Ge11Si3 [P1], In substituting for Ge (site 6 of 11), 1 in 22 by r2SCAN meta-GGA (remark: doubtful) -> substitution energy E_sub 0.63 eV
Hf2S2SeTe [P3m1], I substituting for Te, 1 in 4 by SevenNet-0 (machine-learned potential) (remark: doubtful: it includes the strain energy of another functional's geometry) -> substitution energy E_sub -0.30 eV
fcc platinum, Li_Pt center, site fraction 1/27 by PET-OMat-S (machine-learned potential) -> substitution energy E_sub -1.80 eV
LaGd3O6 [Pm], As substituting for O (site 1 of 6), 1 in 18 by MACE-MPA-0 (machine-learned potential) -> substitution energy E_sub 5.44 eV
VZr3C4 [#221], Ta_V center, site fraction 1/4 by DFT (PBEsol) -> substitution energy E_sub -1.64 eV
K2Se [I4/mmm], P substituting for Se, under +1.5% of biaxial strain in the (001) plane, 1 in 8 by BLYP+D3(BJ) (remark: doubtful: it includes the strain energy of another functional's geometry) -> substitution energy E_sub 3.35 eV
MoW3S3Se5 [#156], Cl_Se center (site 4 of 5), site fraction 1/15 by MACE-MPA-0+D3(BJ) (machine-learned potential) -> substitution energy E_sub 0.14 eV
Cd3ZnSeS3 [Pmm2], P substituting for S (next to 3 Cd and 1 Zn), 1 in 12 by DFT (PBE) -> substitution energy E_sub 2.22 eV
cadmium(II) telluride (CdTe) [#5], Bi_Cd center (site 2 of 2), -1.5% (10-10) epitaxial strain, dopant fraction 1/12 by rVV10 (remark: doubtful: it includes the strain energy of another functional's geometry) -> substitution energy E_sub 1.05 eV
TiHf3N4 [#47], Zr_Hf center (site 1 of 2), site fraction 1/12 by MACE-MPA-0 (machine-learned potential) -> substitution energy E_sub 0.23 eV
niobium(IV) oxide (NbO2) [#88], Sb_Nb center, site fraction 1/8 by SevenNet-l3i5 (machine-learned potential) -> substitution energy E_sub 3.60 eV
CdI2-type stannic selenide, Cl_Se center, site fraction 1/18 by MACE-MPA-0+D3(BJ) (machine-learned potential) -> substitution energy E_sub -1.12 eV
Cd8Se5Te3 [Cm], Br substituting for Se (site 1 of 5), 1 in 10 by BLYP (remark: doubtful: it includes the strain energy of another functional's geometry) -> substitution energy E_sub 0.36 eV
Zr3GeO8 [#121], vanadium on the Zr site (8-fold site), site fraction 1/6 by DFT (PBEsol) (remark: doubtful) -> substitution energy E_sub 5.08 eV
ZnCd5Se6 [#146], Bi_Cd center (site 2 of 3), site fraction 1/10 by DFT (PBE) (remark: doubtful: it includes the strain energy of another functional's geometry) -> substitution energy E_sub 1.84 eV
mercury(II) telluride (HgTe) [#154], Li_Hg center, site fraction 1/12 by PET-OMAD-S (machine-learned potential) -> substitution energy E_sub -0.90 eV
In3ScO6 [#146], Sn_In center (site 1 of 3), site fraction 1/9 by MACE-MPA-0 (machine-learned potential) -> substitution energy E_sub 0.28 eV
ZnMg3O4 [#25], Cl_O center (site 4 of 4), site fraction 1/16 by PW91 (remark: doubtful: it includes the strain energy of another functional's geometry) -> substitution energy E_sub 4.10 eV
rhombohedral molybdenum diboride, C_B center (site 1 of 2), site fraction 1/16 by DFT (PBEsol) -> substitution energy E_sub 1.33 eV
wurtzite aluminum monophosphide [#186], Sb_P center, site fraction 1/18 by PET-MAD-S 1.6 (machine-learned potential) -> substitution energy E_sub 1.58 eV
AlCl3, Si substituting for Al in a sheet, 1 in 8 by DFT-LDA (remark: doubtful: it includes the strain energy of another functional's geometry) -> substitution energy E_sub 3.51 eV
spinel zinc gallium oxide [#227], Al_Zn center, site fraction 1/4 by DFT (PBE) (remark: doubtful: it includes the strain energy of another functional's geometry) -> substitution energy E_sub -1.60 eV
CdHgS2 [P-4m2], Ga substituting for Cd, 1 in 8 by DFT-LDA -> substitution energy E_sub 0.12 eV
GeSnO4 [#65], Bi_Ge center, site fraction 1/4 by PET-OMat-S (machine-learned potential) -> substitution energy E_sub 2.59 eV